Computed values

With r2SCAN, we obtain for monoclinic CuLaS2 (P21/c) an electron effective mass of 0.71 m_e.
Calculations on cubic TiRb2F6 (Fm-3m) with r2SCAN yield an electron effective mass of 31.00 m_e.
With r2SCAN+rVV10, we obtain for monoclinic Tl2HBr3 (C2/c) an electron effective mass of 0.47 m_e.
Calculations on C14H20N2O2 (P21/c) with r2SCAN+rVV10 yield an electron effective mass of 7.60 m_e.
Calculations on SmYO2Br2 (P4mm) with r2SCAN+rVV10 yield an electron effective mass of 0.67 m_e.
With r2SCAN+rVV10, we obtain for monoclinic Rb2AsHCl6 (Cm) an electron effective mass of 1.00 m_e.
Calculations on rhombohedral FeY7Cl12 (R-3) with r2SCAN+rVV10 yield an electron effective mass of 10.00 m_e.
With r2SCAN+U, we obtain for monoclinic CoNa2Cl2F2 (C2/m) an electron effective mass of 25.00 m_e.
With r2SCAN+U, we obtain for cubic MoF3 (Pm-3m) an electron effective mass of 0.83 m_e.
With r2SCAN+rVV10, we obtain for monoclinic C12H14AgN3O3S (Pc) an electron effective mass of 4.20 m_e.
With r2SCAN+U+rVV10, we obtain for monoclinic VIn2Cl2F2 (C2/m) an electron effective mass of 0.65 m_e.
Calculations on MnCrTi(PO4)3 (R3c) with r2SCAN+U yield an electron effective mass of 30.00 m_e.
Calculations on monoclinic BaSeF (C2/m) with r2SCAN+rVV10 yield an electron effective mass of 2.20 m_e.
With r2SCAN+U, we obtain for triclinic Ti7Fe9O24 (P1) an electron effective mass of 14.00 m_e.
With r2SCAN+rVV10, we obtain for La3MnAlSe7 (P63) an electron effective mass of 5.40 m_e.
Calculations on SnBr2 (P63/m) with r2SCAN+rVV10 yield an electron effective mass of 0.65 m_e.